Computed values

Calculations on the reaction HCl(g) → HCl(surface, split or whole) on (-111) surface of monoclinic HfO2, bare at first, then loaded with 0.8 HCl per nm² (1.31 nm² supercell) with r2SCAN+rVV10 (remark: not checked against measurements) yield an average reaction energy from zero to this coverage of -2.22 eV. With r2SCAN+rVV10, we obtain for the reaction F(g) → F(surface) on initially bare AlN(10-10), after adsorbing 4.3 F per nm² (0.93 nm² cell) (remark: not checked against measurements; a rebuilt layer, which a real surface needn't reach) an average reaction energy from zero to this coverage of -5.13 eV. With rev-vdW-DF2//r2SCAN+rVV10, we obtain for the reaction 2 N(surface) + 3/2 O2(g) → 3 O(surface) + N2(g) on rearranged form of bare β-Si3N4(0001), after replacing 2 N by 3 O at 5.3 places per nm² (1.50 nm² supercell) (remark: not checked against measurements; a rebuilt layer, which a real surface needn't reach; its edge-sharing tetrahedra may be unusually reactive; the slab may be too thin) an average reaction energy from zero to this coverage of -10.40 eV. Calculations on the reaction H2O(g) → O(surface) + H2(g) on O/Rh(100) with 7.0 O atoms nm⁻² adsorbed on the originally clean surface (1.15 nm² supercell) with RPBE//r2SCAN+rVV10 (remark: r2SCAN+rVV10 missed its lab check) yield an average reaction energy from zero to this coverage of 0.77 eV. Calculations on the reaction HCl(g) → HCl(surface, split or whole) on initially bare α-quartz SiO2(0001), closed by siloxane bridges, after adsorbing 4.9 HCl per nm² (1.44 nm² cell) with rev-vdW-DF2//r2SCAN+rVV10 (remark: not checked against measurements; a rebuilt layer, which a real surface needn't reach) yield an average reaction energy from zero to this coverage of -0.77 eV and a mean reaction energy between 3.5 nm⁻² and this coverage of -0.80 eV. Calculations on the reaction H(g) → H(surface) on H/Mo(110) with 3.6 H atoms nm⁻² adsorbed on the originally clean surface (0.84 nm² supercell) with r2SCAN+rVV10 (remark: this method missed its lab check) yield an average reaction energy from zero to this coverage of -3.16 eV. With RPBE//r2SCAN+rVV10, we obtain for the reaction H(g) → H(surface) on H/Cu(100) with 3.9 H atoms nm⁻² adsorbed on the originally clean surface (1.01 nm² supercell) (remark: r2SCAN+rVV10 missed its lab check) an average reaction energy from zero to this coverage of -2.27 eV. With rev-vdW-DF2//r2SCAN+rVV10, we obtain for the reaction HF(g) → HF(surface, split or whole) on fluorinated rutile SnO2(110) surface (4.7 terminal and 4.7 bridging F per nm²) after adsorption of 6.2 HF per nm² (1.29 nm² supercell) (remark: not checked against measurements; a rebuilt layer, which a real surface needn't reach; sensitive to the slab's thickness) an average reaction energy from zero to this coverage of -0.51 eV and a mean reaction energy between 4.7 nm⁻² and this coverage of -0.66 eV. Calculations on the reaction 1/2 O2(g) → O(surface) on initially bare Al(111), after adsorbing 10.9 O per nm² (0.83 nm² cell) with rev-vdW-DF2//r2SCAN+rVV10 (remark: r2SCAN+rVV10 missed its lab check) yield an average reaction energy from zero to this coverage of -4.76 eV and a mean reaction energy between 7.3 nm⁻² and this coverage of -4.93 eV. Calculations on the reaction OH(surface) + HCl(g) → Cl(surface) + H2O(g) on rearranged form of amorphous Al2O3 with OH, after replacing 0.9 OH per nm² by Cl (1.11 nm² cell) with r2SCAN+rVV10 (remark: not checked against measurements; one patch of a glass that a learned potential made) yield an average reaction energy from zero to this coverage of -0.39 eV. With r2SCAN+rVV10, we obtain for the reaction HCl(g) → HCl(surface, split or whole) on H-saturated Si(111) (one H bonded to each top Si atom) after 2.6 HCl per nm² have been adsorbed (1.15 nm² supercell) (remark: this method missed its lab check on metals; a rebuilt layer, which a real surface needn't reach) an average reaction energy from zero to this coverage of -0.60 eV and a mean reaction energy between 1.7 nm⁻² and this coverage of -1.07 eV. With RPBE//r2SCAN+rVV10, we obtain for the reaction OH(surface) + 1/2 Cl2(g) → Cl(surface) + 1/2 O2(g) + 1/2 H2(g) on hydroxylated monoclinic ZrO2(-111), with 4.5 bridging OH per nm², after replacing 0.8 OH per nm² by Cl (1.33 nm² cell) (remark: not checked against measurements) an average reaction energy from zero to this coverage of 0.91 eV. Calculations on the reaction 1/2 F2(g) → F(surface) on initially bare Si0.5Ge0.5(100), with buckled dimers (p(2×2)), after adsorbing 3.3 F per nm² (1.23 nm² supercell) with rev-vdW-DF2//r2SCAN+rVV10 (remark: r2SCAN+rVV10 missed its lab check on metals; one random arrangement of the alloy) yield an average reaction energy from zero to this coverage of -4.39 eV and a mean reaction energy between 1.6 nm⁻² and this coverage of -4.45 eV. With r2SCAN+rVV10, we obtain for the reaction HCl(g) → Cl(surface) + 1/2 H2(g) on InP (110) surface, bare before adsorption, with 2.7 × 10¹⁴ Cl atoms/cm² adsorbed (1.47 nm² supercell) (remark: this method missed its lab check on metals; a rebuilt layer, which a real surface needn't reach) an average reaction energy from zero to this coverage of -0.92 eV. With r2SCAN+rVV10, we obtain for the reaction O(surface) + 2 HF(g) → 2 F(surface) + H2O(g) on F-substituted β-Ga2O3(010) (rearranged, initially clean, 2.9 O replaced per nm², 2 F per replaced O) (1.37 nm² supercell) (remark: not checked against measurements; a rebuilt layer, which a real surface needn't reach) an average reaction energy from zero to this coverage of -2.51 eV and a mean reaction energy between 0.7 nm⁻² and this coverage of -2.51 eV. With rev-vdW-DF2//r2SCAN+rVV10, we obtain for the reaction O(surface) + 2 HCl(g) → 2 Cl(surface) + H2O(g) on initially bare rutile TiO2(110), after replacing 7.8 O per nm² by 2 Cl each (1.15 nm² cell) (remark: not checked against measurements; a rebuilt layer, which a real surface needn't reach; sensitive to the slab's thickness) an average reaction energy from zero to this coverage of -0.22 eV and a mean reaction energy between 5.2 nm⁻² and this coverage of 0.48 eV.